{"formula": "LiB₂CN", "sg": "Pnma", "xc": "DFT-r2SCAN", "total magnetic moment per atom [μB per atom]": 0.0}
{"formula": "silver cadmium indium sulfide AgCd₂InS₄", "sg": "Cmmm", "xc": "r²SCAN+rVV10", "total magnetic moment per atom [μB per atom]": 0.0}
{"formula": "Nb-V-Cr-Al compound NbV₃Cr₄Al₄", "sg": "P-3m1", "xc": "DFT-PBEsol", "total magnetic moment per atom [μB per atom]": 0.3}
{"formula": "CaIr2O5", "sg": "P2/m", "xc": "DFT-r2SCAN", "total magnetic moment per atom [μB per atom]": 0.0}
{"formula": "zinc nickel oxide ZnNi₄O₅", "sg": "C2/m", "xc": "r²SCAN+U", "total magnetic moment per atom [μB per atom]": 0.0}
{"formula": "hafnium iridium silicide HfIrSi", "sg": "Pnma", "xc": "revTPSS", "total magnetic moment per atom [μB per atom]": 0.0}
{"formula": "strontium manganese tungsten oxide SrMnWO₆", "sg": "P2₁/c", "xc": "r²SCAN+U", "total magnetic moment per atom [μB per atom]": 0.0}
{"formula": "cobalt manganese oxide Co₄MnO₅", "sg": "Imm2", "xc": "r²SCAN+U", "total magnetic moment per atom [μB per atom]": 0.0}
{"formula": "Sn4C", "sg": "P-3m1", "xc": "DFT-r2SCAN", "remark": "the magnetic order is undecided", "total magnetic moment per atom [μB per atom]": 0.0}
{"formula": "Tc₂Ti₂SrBa₃O₁₂", "sg": "Pn-3m", "xc": "DFT-r2SCAN", "total magnetic moment per atom [μB per atom]": 0.0}
{"formula": "platinum aluminum oxide PtAlO₂", "sg": "R-3m", "xc": "DFT-r2SCAN", "total magnetic moment per atom [μB per atom]": 0.0}
{"formula": "Re-Fe-Ni compound ReFeNi₂", "sg": "C2/m", "xc": "DFT-r2SCAN", "remark": "the magnetic order is undecided", "total magnetic moment per atom [μB per atom]": 1.0}
{"formula": "lithium iron oxide Li₃FeO₄", "sg": "P2/c", "xc": "r²SCAN+U", "total magnetic moment per atom [μB per atom]": 0.0}
{"formula": "titanium nickel arsenide Ti₂Ni₃As₄", "sg": "Pm", "xc": "r²SCAN+rVV10", "remark": "the magnetic order is undecided", "total magnetic moment per atom [μB per atom]": 0.0}
{"formula": "niobium copper boride Nb₅CuB₃", "sg": "P3m1", "xc": "DFT-r2SCAN", "total magnetic moment per atom [μB per atom]": 0.0}
{"formula": "MgNi2H3", "sg": "I4/mmm", "xc": "DFT-r2SCAN", "total magnetic moment per atom [μB per atom]": 0.0}
{"formula": "bismuth manganese oxide Bi₂Mn₂O₇", "sg": "Fd-3m", "xc": "DFT-r2SCAN", "total magnetic moment per atom [μB per atom]": 0.0}
{"formula": "Li6Ca14P6SI14", "sg": "P-3", "xc": "DFT-r2SCAN", "total magnetic moment per atom [μB per atom]": 0.0}
{"formula": "Os₄NiWSc₂B₂", "sg": "P4/mbm", "xc": "DFT-PBEsol", "total magnetic moment per atom [μB per atom]": 0.0}
{"formula": "Zr-Co-In compound Zr₆CoIn₂", "sg": "P-62m", "xc": "DFT-r2SCAN", "remark": "the magnetic order is undecided", "total magnetic moment per atom [μB per atom]": 0.2}
{"formula": "BaMnCrO6", "sg": "P21/c", "xc": "r²SCAN+U", "total magnetic moment per atom [μB per atom]": 0.0}
{"formula": "Sr2HfZn", "sg": "P4/nmm", "xc": "DFT-r2SCAN", "total magnetic moment per atom [μB per atom]": 0.0}
{"formula": "yttrium cobalt nitride Y₂CoN₂", "sg": "I4/mmm", "xc": "DFT-PBEsol", "total magnetic moment per atom [μB per atom]": 0.2}
{"formula": "Fe3Al", "sg": "Fm-3m", "xc": "DFT-r2SCAN", "total magnetic moment per atom [μB per atom]": 1.9, "experiment": "saturation moment per atom = 1.3 μB"}